Calculated properties

transition-state theory on rev-vdW-DF2//r²SCAN+rVV10 gives the reaction O-[C3H9Si]* + AlH3(NMe3) → O-AlH2(NMe3)* + [C3H9Si]H (AlH3(NMe3) = trihydrido(trimethylamine)aluminium) at a full inhibitor layer of (dimethylamino)trimethylsilane (bound by SiMe3(NMe2) + H* → SiC3H9* + C2H7N; 2.8 per nm²) on a-SiO2 with an OH site density of 4.1 sites/nm² (supercell area 1.45 nm², p_gas = 10 Pa) (remark: not checked against measurements; one patch of a glass that a learned potential made; the slab has a lower form; with estimated vibrations) a log10 of the site-normalised net rate (s⁻¹) at 150 °C, parallel reactions not considered of -10.1, a log10 of the site-normalised net rate (s⁻¹) at 250 °C, parallel reactions not considered of -8.3 and a log10 of the site-normalised net rate (s⁻¹) at 350 °C, parallel reactions not considered of -7.1. transition-state theory on rev-vdW-DF2//r²SCAN+rVV10 gives the reaction [C6H5N]H* + AlEt3 → [C6H5N]AlEt2* + C2H6 (AlEt3 = triethylaluminium) at a full inhibitor layer of aniline (bound by aniline → C6H6N* + ½ H2; 2.7 per nm²) on pristine W(110) (supercell area 1.48 nm², p_gas = 10 Pa) (remark: not checked against measurements; with estimated vibrations) a log10 of the site-normalised net rate (s⁻¹) at 150 °C, parallel reactions not considered of -1.9, a log10 of the site-normalised net rate (s⁻¹) at 250 °C, parallel reactions not considered of -2.1 and a log10 of the site-normalised net rate (s⁻¹) at 350 °C, parallel reactions not considered of -2.3. transition-state theory on HSE06-D3(BJ)//r²SCAN+rVV10 gives the reaction MoO2Cl2 → MoO2Cl* + Cl* at a full inhibitor layer of (dimethylamino)trimethylsilane (bound by SiMe3(NMe2) + F* → C2H6N* + SiC3H9F; 2.5 per nm²) on a-HfO2 surface covered with fluorine at 6.7 atoms/nm² (supercell area 1.19 nm², p_gas = 10 Pa) (remark: not checked against measurements; from a constrained structure, not a true saddle; one patch of a glass that a learned potential made; the product can fall back, so it assumes a further step that takes 1 s; the slab has a lower form; with estimated vibrations) a log10 of the site-normalised net rate (s⁻¹) at 250 °C, parallel reactions not considered of -1.1, a log10 of the site-normalised net rate (s⁻¹) at 400 °C, parallel reactions not considered of -3.7 and a log10 of the site-normalised net rate (s⁻¹) at 550 °C, parallel reactions not considered of -5.4.